{"compound": "C", "space_group": "Fd-3m", "system": "interstitial O, neutral", "method": "r2SCAN meta-GGA", "remark": "rough, as an atom is too loosely held to be harmonic", "stretching force constant between O and C (the 2 nearest C) [eV/Å²]": 56.7, "stretching force constant between O and C (the 3rd to 4th nearest C) [eV/Å²]": 13.4}